Computed values

Q: What does DFT (r2SCAN) give for rubidium magnesium zinc phosphide (RbMg₂Zn₂P₃) (R3̄m)?
A: The energy separation ΔE to the next valence band is 0.00 eV.